Simulation summary

optB88-vdW//rev-vdW-DF2 predicts that the reaction Mo((CH3)3CN)2Cl2* + BH2* → Mo((CH3)3CN)2Cl* + BH2Cl* on Mo(110) (remark: this method puts whole depositions too far uphill) has a reaction energy relative to isolated adsorbed species, without coadsorbate interactions of 0.82 eV.
r2SCAN+rVV10 gives antipolar orthorhombic (Pbca) Hf0.5Zr0.5O2 with La on 12.5% of the cation sites and Nb on 12.5% of the cation sites (stress-free, one quasi-random Hf12Zr12La4Nb4O64 cell) (remark: not checked against measurements) a ΔE vs. Pca2_1 of -4.5 meV per formula unit.
rev-vdW-DF2 gives solid Zn(tmeda)(C3H9SSi)2 (C3H9SSi has SMILES C[Si](C)(C)[S-]) (molecular solid, space group C2/c, 6 f.u. per primitive cell, ordered approximation to the disordered crystal) a ⟨Zn–S⟩ of 2.270 Å, a ⟨Zn–N⟩ of 2.183 Å, a closest intermolecular S···H contact of 2.84 Å, a shortest H···H contact between neighboring molecules of 2.20 Å and a closest intermolecular S···C contact of 3.47 Å.
ωB97M-V//ωB97X-D3(BJ) predicts that the gas-phase dissociation ZnMe(CH2Ph)⁺ → ZnMe + CH2Ph⁺ (remark: not checked against measurements) has a D(0 K) of 2.20 eV.
transition-state theory on optB88-vdW//r2SCAN+rVV10 predicts that tricarbonyl(trimethylenemethane)ruthenium adsorbed on a full inhibitor layer of aniline (bound by aniline + OH* → C6H6N* + H2O; 4.5 per nm²), less one molecule per cell, on a-Al2O3 (7.2 OH/nm²) (10 Pa gas pressure, 1.11 nm² cell) (remark: not checked against measurements; one patch of a glass that a learned potential made; the slab has a lower form; with estimated vibrations) has a log10(equilibrium coverage) of the molecularly adsorbed species at 250 °C, as a fraction of sites and with reactions neglected of -8.0.
r2SCAN+rVV10 predicts that the reaction HCl(g) → HCl(surface, split or whole) on HCl/SnO2(110) (rutile, 1.6 molecules nm⁻² adsorbed on the clean surface) (surface area of 1.29 nm² per cell) (remark: not checked against measurements; sensitive to the slab's thickness) has a mean reaction energy between zero coverage and this coverage of -2.51 eV and a mean reaction energy between 0.8 nm⁻² and this coverage of -2.55 eV.
r2SCAN+rVV10//rev-vdW-DF2 predicts that the surface reaction CH3CH(CH3)NC(CH3)NC(CH2)CH3* → CH3C(CH2)NC(CH3)NC(CH3)CH3* + H* on the Ni-terminated δ-Ni2Si(100) surface (axes b < a < c) (remark: the same calculation in rev-vdW-DF2 missed its lab check) has an activation energy from the adsorbed reactant of 0.94 eV.
r2SCAN+rVV10 predicts that the reaction O(g) → O(surface) on initially bare Ru(0001), after adsorbing 1.3 O per nm² (0.76 nm² cell) (remark: this method missed its lab check) has a mean reaction energy between zero coverage and this coverage of -6.10 eV.
r2SCAN+rVV10 gives the reaction BuPO3H2 → O2P(OH)Bu* + H* (by O-H scission, opening one of the surface's Si-O bonds; BuPO3H2 = butylphosphonic acid) on SiOCH model surface of methylated a-SiO2 (2.8 Si-CH3/nm², 1.4 OH/nm²) (A = 1.45 nm² per cell) (remark: one patch of a glass that a learned potential made; the slab may have a lower form) a length of the H-O bond created by the reaction, measured in the product of 1.01 Å and a length of the O-Si bond created by the reaction, measured in the product of 1.68 Å.
r2SCAN+rVV10 gives tetrakis(dimethylamido)hafnium adsorbed on a full inhibitor layer of 1,2-ethanedithiol (bound by ethanedithiol → C2H4* + 2 S* + H2; 2.0 per nm²), less one molecule per cell, on bare W(110) (1.48 nm² cell) (remark: not checked against measurements) an adsorption energy for molecular (undissociated) adsorption, negative if favourable of -1.43 eV.
optB88-vdW//r2SCAN+rVV10 predicts that the reaction O-[C3H9Si]* + Ru(EtCp)2 → O-Ru(EtCp)* + [C3H9Si]EtCp (Ru(EtCp)2 = bis(ethylcyclopentadienyl)ruthenium) at a full inhibitor layer of (dimethylamino)trimethylsilane (bound by SiMe3(NMe2) + H* → SiC3H9* + C2H7N; 3.4 per nm²) on (2×1)-reconstructed Si(100) with each dimer capped by one OH and one H (OH groups all on the same side of the row) (A = 1.18 nm² per cell) (remark: not checked against measurements; from a constrained structure, not a true saddle) has an apparent activation energy relative to the separated reactants of 5.81 eV.
r²SCAN predicts that an In atom (bonded to 5 O at 2.06 to 2.19 Å) in amorphous In-Ga-Zn oxide (In:Ga:Zn = 3:1:1) (defect-free, quenched sample 3) (remark: such values missed their lab check, which had only other elements; a learned potential made the glass) has a ¹¹⁵In quadrupolar coupling constant C_Q of 90 MHz and an electric field gradient asymmetry parameter of 0.35.
ωB97M-V//ωB97X-D3(BJ) gives gaseous B(tBu)Cl (name: (tert-butyl)chloroboron) (remark: not checked against measurements) an AEA of 0.78 eV.
HSE06 on r2SCAN geometries predicts that an H atom (of a hydroxyl; nearest O at 0.972 and 2.24 Å; its O has Ga at 1.88 Å (which has 4 O), Zn at 2.17 Å (4 O)) at interstitial H (charge +1; as a hydroxyl; nearest metals Ga at 2.4 Å, Zn at 2.7 Å, Zn at 2.9 Å, Zn at 2.9 Å and Ga at 3.1 Å) in a-InGaZnO4 (low density, 5.24 g/cc) (remark: such values missed their lab check, which had only other elements; a learned potential made the glass) has a nuclear quadrupole coupling constant C_Q of ²H of 0.281 MHz and an electric field gradient asymmetry parameter of 0.07.
RPBE predicts that an O interstitial defect in CaF2-type NiSi2 (most stable configuration on the diffusion path) (remark: not checked against measurements) has a relaxation volume ΔV_rel of 13.0 Å^3.
LAK on r2SCAN geometries gives 3C-SiC (F-43m) at a substitutional Al doping level of 7.6×10²⁰/cm³ (1.56% of Si sites) (neutral dopants arranged periodically, fixed undoped r2SCAN cell, without spin-orbit interaction) (remark: not checked against measurements) a cell volume times rms matrix element of the dopant potential between valence states separated by 0.62 Å⁻¹ and lying 0.14 eV from the band edge of 20 eV Å³.